Calculated properties

- Nb₇V in I4/mmm, neutral vacancy on the niobium sublattice (next to 13 Nb and 1 V), V-rich limit, 32-atom supercell: PBEsol defect formation energy 2.78 eV
- Rh₃Ni₂ in I4/mmm, neutral vacancy on the rhodium sublattice (next to 4 Ni and 8 Rh), Ni-rich limit, 25-atom supercell: r2SCAN defect formation energy 1.74 eV
- Hf₆Ir₅Rh in P1̄, neutral vacancy on the iridium sublattice (next to 7 Hf and 4 Ir), vs. pure elements, 24 atoms/cell: PET-OMat-S (machine-learned potential) defect formation energy 2.36 eV
- La₅Rh₂Bi in Fmmm, neutral bismuth self-interstitial, vs. pure elements, 32 atoms/cell: AM05 (remark: doubtful: it includes the strain energy of another functional's geometry) defect formation energy -1.00 eV
- Pd₅Ag₄ in I4/mmm, neutral vacancy on the palladium sublattice (next to 6 Ag and 6 Pd), Ag-rich limit, 27-atom supercell: PET-OMat-S (machine-learned potential) defect formation energy 0.99 eV
- V₂RhC in P6₃/mmc, neutral vacancy on the rhodium sublattice, vs. pure elements, 32 atoms/cell: LDA (remark: doubtful: it includes the strain energy of another functional's geometry) defect formation energy 3.18 eV
- A15 Mo3Ge in Pm-3n, neutral Ge vacancy, 32-atom cell, Ge-rich: PET-MAD-S 1.6 (machine-learned potential) defect formation energy 3.25 eV
- Ti₄RuNi₃Si₄ in Pm, neutral silicon-on-titanium antisite defect (site 2 of 4), vs. pure elements, 24 atoms/cell: TM (remark: doubtful: it includes the strain energy of another functional's geometry) defect formation energy 2.31 eV
- ZrSi₂C₃ in Pmm2, neutral vacancy on the carbon sublattice (site 3 of 4), vs. pure elements, 48 atoms/cell: HSE06 (remark: doubtful: it includes the strain energy of another functional's geometry) defect formation energy 0.11 eV
- Nb₂MoAlC₂ in P3m1, neutral vacancy on the aluminum sublattice (next to 6 Al and 6 Nb), vs. pure elements, 48 atoms/cell: r2SCAN (remark: doubtful) defect formation energy 2.71 eV
- Mg₂Zn₅O₇ in Cm, neutral vacancy on the oxygen sublattice (site 5 of 7), vs. pure elements, 28 atoms/cell: PBEsol defect formation energy 3.82 eV
- PdZn₇ in Fm3̄m, neutral palladium-on-zinc antisite defect (next to 2 Pd and 10 Zn), Pd-rich limit, 32-atom supercell: r2SCAN (remark: doubtful) defect formation energy -1.62 eV
- Zr₄NbN₅ in R3̄m, neutral vacancy on the zirconium sublattice (site 2 of 2), vs. pure elements, 30 atoms/cell: r2SCAN+SOC defect formation energy 2.91 eV
- Ca3PtGa3Sn2 in P31m, neutral Sn vacancy, 27-atom cell, from the pure elements: r2SCAN defect formation energy 0.90 eV
- ZrPd₆Au₂ in C2/m, neutral vacancy on the palladium sublattice (next to 3 Au and 9 Pd), vs. pure elements, 36 atoms/cell: HSE06 (remark: doubtful: it includes the strain energy of another functional's geometry) defect formation energy 1.47 eV
- HgCr2O4 in I41/amd, neutral H interstitial, 28-atom cell, from the pure elements: HSE06 (remark: doubtful: it includes the strain energy of another functional's geometry) defect formation energy 1.74 eV
- KMnF₂Cl₂ in C2/m, neutral vacancy on the potassium sublattice, vs. pure elements, 24 atoms/cell: r2SCAN+rVV10 (remark: not the ground state; doubtful: it includes the strain energy of another functional's geometry) defect formation energy 5.47 eV
- CsRbAg₂HfSe₄ in P2, neutral vacancy on the cesium sublattice, vs. pure elements, 36 atoms/cell: LDA (remark: doubtful: it includes the strain energy of another functional's geometry) defect formation energy 3.33 eV
- ZrCu₄Zn in F4̄3m, neutral zirconium-on-copper antisite defect, vs. pure elements, 24 atoms/cell: PET-OMat-S (machine-learned potential) defect formation energy 1.76 eV
- Ca2SbAt in R-3m, neutral He interstitial, 28-atom cell, from the pure elements: r2SCAN defect formation energy 0.60 eV
- Pd₅Sn in R32, neutral vacancy on the tin sublattice, Sn-rich limit, 24-atom supercell: PET-MAD-S 1.6 (machine-learned potential) defect formation energy 3.51 eV
- CdZn₅S₅Te in P3m1, neutral vacancy on the zinc sublattice (site 1 of 5), vs. pure elements, 36 atoms/cell: WC (remark: doubtful: it includes the strain energy of another functional's geometry) defect formation energy 3.63 eV
- ScGa₂Al₃N₆ in P3m1, neutral vacancy on the nitrogen sublattice (site 2 of 6), vs. pure elements, 36 atoms/cell: PBEsol defect formation energy 4.22 eV
- Pb₂AlTaO₆ in Fm3̄m, neutral vacancy on the lead sublattice, vs. pure elements, 30 atoms/cell: HSE06 defect formation energy 4.31 eV